rigid-ion Morse (force field) gives rutile TiO2 (P42/mnm) (+1.8% shear strain between [110] and [001]) a minimum optical phonon frequency ω_min at the Γ point (imaginary modes negative) of 224.9 cm^-1.
PBE+U predicts that Y4TiMn3O14 (R-3m, No. 166) has a maximum local spin moment of 3.180 μ_B.
GGA-PBE gives C2Si3 (R3m, No. 160) a theoretical density of 3.043 g/cm³, an avg. NN distance rNN of 1.966 Å, a lattice parameter a of 2.893 Å, a unit-cell edge length c of 48.89 Å and a ⟨dNN⟩ (C site, 4-fold coordination) of 1.767 Å.
PET-OMAD-S (machine-learned potential) predicts that Cd2SnGeO6 (R3, No. 146) (at 8 GPa) has an average volume per atom of 10.9 Å^3/atom.
PET-MAD-S 1.6 (machine-learned potential) predicts that In2Al5P2As5 (R3m) has an average volume per atom of 23.7 Å^3/atom.
DFT-LDA gives Cs2MnTe2 (Ibam, No. 72) (-1.5% uniaxial strain along [010]) a maximum local spin moment of 4.681 μ_B.
GGA-PBE predicts that tantalum disilicide (I4/mmm, No. 139) has a N(E) within ~0.2 eV of EF of 0.281 states/eV per atom and an average vF of 7.581 10⁵ m/s.
DFT-LDA predicts that Ga2AlP3 (P3m1) has a mh* (harmonic average over directions) of 0.301 m0.